First-principles data

r²SCAN run on VNi3Ir [Cm, #8] finished: size of the spin moment per nickel atom with spin-orbit interaction included = 0.48 μB, size of the spin moment per iridium atom with spin-orbit interaction included = 0.21 μB, total spin magnetic moment with spin-orbit coupling = 1.48 μB per formula unit
r²SCAN+rVV10 run on Rb3ThNp2S6 [C2/m, #12] finished: size of the spin moment per neptunium atom with spin-orbit interaction included = 3.52 μB
r²SCAN+U run on Ce2AcUO8 [Pmmm] finished: size of the spin moment per uranium atom with spin-orbit interaction included = 0.79 μB
r²SCAN run on CrPt6Ag [P4/mmm, #123] finished: size of the spin moment per chromium atom with spin-orbit interaction included = 2.91 μB
r²SCAN+U run on K2UBr5 [Pnma, #62] finished: size of the spin moment per uranium atom with spin-orbit interaction included = 2.69 μB, total spin magnetic moment with spin-orbit coupling = 2.90 μB per formula unit
r²SCAN run on TiFeRuSn [F-43m] finished: size of the spin moment per iron atom with spin-orbit interaction included = 1.05 μB
r²SCAN+rVV10 run on Cs2Bi2US6 [C2/m, #12] finished: size of the spin moment per uranium atom with spin-orbit interaction included = 1.77 μB
r²SCAN+rVV10 run on NaUBr6 [C2/c, #15] finished: size of the spin moment per uranium atom with spin-orbit interaction included = 1.10 μB
r²SCAN+rVV10 run on Tl4Ce3YS8 [R-3m, #166] finished: size of the spin moment per cerium atom with spin-orbit interaction included = 0.98 μB, total spin magnetic moment with spin-orbit coupling = 2.97 μB per formula unit
r²SCAN run on TlGd(PO4)2 [I-4m2, #119] finished: size of the spin moment per gadolinium atom with spin-orbit interaction included = 6.85 μB, total spin magnetic moment with spin-orbit coupling = 6.97 μB per formula unit
r²SCAN run on Rh2Pt3Cu [P4/mmm] finished: size of the spin moment per rhodium atom with spin-orbit interaction included = 0.71 μB
r²SCAN run on RbNpTiO5 [C2/c] finished: size of the spin moment per neptunium atom with spin-orbit interaction included = 1.65 μB, total spin magnetic moment with spin-orbit coupling = 1.89 μB per formula unit
r²SCAN+U run on BaNpTiO6 [P-31c, #163] finished: size of the spin moment per neptunium atom with spin-orbit interaction included = 0.96 μB, total spin magnetic moment with spin-orbit coupling = 0.94 μB per formula unit
r²SCAN run on NpMgPd6 [P4/mmm, #123] finished: size of the spin moment per neptunium atom with spin-orbit interaction included = 2.77 μB
r²SCAN+rVV10 run on K3Bi3MnSe8 [R-3m] finished: size of the spin moment per manganese atom with spin-orbit interaction included = 3.34 μB
r²SCAN+U run on SrInPuCl6 [P-31c, #163] finished: size of the spin moment per plutonium atom with spin-orbit interaction included = 4.56 μB, total spin magnetic moment with spin-orbit coupling = 4.86 μB per formula unit